amorphous Si₃N₄, surface groups: 4.3 NH₂/nm² + 4.3 NH/nm², (benzene)(1,3-cyclohexadiene)ruthenium adsorbed on a full inhibitor layer of acetic acid (bound by AcOH + NH2* → C2H3O2* + NH3; 4.3 per nm²), A = 1.16 nm² per cell by HSE06-D3(BJ)//r²SCAN+rVV10 (remark: not checked against measurements; one patch of a glass that a learned potential made; the slab has a lower form) => molecular adsorption energy (negative if bound) -0.85 eV
amorphous SiO₂ dried to 1.4 free OH per nm², with strained Si atoms exposed, SiH3Cl adsorbed, A = 1.45 nm² per cell by optB88-vdW//r²SCAN+rVV10 (remark: not checked against measurements; one patch of a glass that a learned potential made; the slab has a lower form) => molecular adsorption energy (negative if bound) -0.56 eV
bare tungsten(110), H2 adsorbed on a full inhibitor layer of 3-hexyne (bound by hexyne → C6H9* + ½ H2; 3.4 per nm²), A = 1.48 nm² per cell by RPBE//r²SCAN+rVV10 (remark: r2SCAN+rVV10 missed its lab check on layers' densities and losses) => molecular adsorption energy (negative if bound) 0.02 eV
amorphous HfO₂ with 6.7×10¹⁴ OH/cm², HfCl4 adsorbed on a full inhibitor layer of HCOOH (bound by HCOOH + OH* → CHO2* + H2O; 6.7 per nm²), less one molecule per cell,, A = 1.19 nm² per cell by optB88-vdW//r²SCAN+rVV10 (remark: not checked against measurements; one patch of a glass that a learned potential made) => molecular adsorption energy (negative if bound) -1.27 eV
Cu₂O(100) with 5.6 bridging OH per 100 Å² (model for the native oxide on copper), tricarbonyl(trimethylenemethane)ruthenium adsorbed on a full inhibitor layer of acetylacetone (enol) (bound by Hacac + OH* → C5H7O2* + H2O; 2.8 per nm²), A = 1.43 nm² per cell by HSE06-D3(BJ)//r²SCAN+rVV10 (remark: not checked against measurements) => molecular adsorption energy (negative if bound) -0.44 eV
bare copper(111), Hf(NO3)4 adsorbed on a full inhibitor layer of butanethiol (bound by BuSH → C4H9S* + ½ H2; 6.1 per nm²), less one molecule per cell,, A = 1.48 nm² per cell by optB88-vdW//r²SCAN+rVV10 (remark: not checked against measurements; the adsorbed precursor is ionized, so this holds only at about one per cell) => molecular adsorption energy (negative if bound) -1.23 eV
bare molybdenum(110), HfCl4 adsorbed on a full inhibitor layer of butanal (bound by butanal → C4H7O* + ½ H2; 5.9 per nm²), less one molecule per cell,, A = 1.54 nm² per cell by rev-vdW-DF2//r²SCAN+rVV10 (remark: not checked against measurements; the adsorbed precursor has a lower state, perhaps behind a barrier) => molecular adsorption energy (negative if bound) -0.36 eV
clean TiN(100) surface, tricarbonyl(trimethylenemethane)ruthenium adsorbed, A = 1.16 nm² per cell by optB88-vdW//r²SCAN+rVV10 (remark: not checked against measurements) => molecular adsorption energy (negative if bound) -1.26 eV
Si(100) (2×1) reconstructed surface with every dimer atom capped by one H, (dimethylamino)trimethylsilane adsorbed, A = 1.18 nm² per cell by HSE06-D3(BJ)//r²SCAN+rVV10 (remark: not checked against measurements) => molecular adsorption energy (negative if bound) -0.55 eV
OH-covered wurtzite CoO(0001) (5.7 bridging OH/nm²) as a model for the native oxide on Co, butylphosphonic acid adsorbed, A = 1.40 nm² per cell by rev-vdW-DF2//r²SCAN+rVV10 (remark: not checked against measurements; this method nearly closes the oxide's gap) => molecular adsorption energy (negative if bound) -1.75 eV
amorphous Al₂O₃ with 7.2×10¹⁴ OH/cm², tetrakis(ethylmethylamido)hafnium adsorbed, A = 2.22 nm² per cell by rev-vdW-DF2//r²SCAN+rVV10 (remark: not checked against measurements; includes a surface proton's move; one patch of a glass that a learned potential made; the slab has a lower form) => molecular adsorption energy (negative if bound) -1.37 eV
amorphous TiO₂ with 4.1×10¹⁴ OH/cm², MoCl5 adsorbed on a full inhibitor layer of ethanol (bound by EtOH + OH* → C2H5O* + H2O; 4.1 per nm²), less one molecule per cell,, A = 1.46 nm² per cell by r²SCAN+rVV10 (remark: not checked against measurements; one patch of a glass that a learned potential made) => molecular adsorption energy (negative if bound) -1.53 eV
bare ruthenium(0001), (2,4-dimethylpentadienyl)(ethylcyclopentadienyl)ruthenium adsorbed on a full inhibitor layer of 3-hexyne (bound by hexyne → C6H9* + ½ H2; 3.2 per nm²), A = 1.57 nm² per cell by r²SCAN+rVV10 (remark: not checked against measurements) => molecular adsorption energy (negative if bound) -0.72 eV
m-ZrO₂(1̄11) hydroxylated with 4.5 bridging OH nm⁻², HfCl4 adsorbed on a full inhibitor layer of ethanol (bound by EtOH + OH* → C2H5O* + H2O; 4.5 per nm²), less one molecule per cell,, A = 1.33 nm² per cell by r²SCAN+rVV10 (remark: not checked against measurements; includes a rearrangement of the surface) => molecular adsorption energy (negative if bound) -2.96 eV
clean C54-TiSi₂(001), MoOCl4 adsorbed, A = 1.57 nm² per cell by rev-vdW-DF2//r²SCAN+rVV10 (remark: not checked against measurements; a lower, reacted state exists; the slab has a lower form) => molecular adsorption energy (negative if bound) -6.35 eV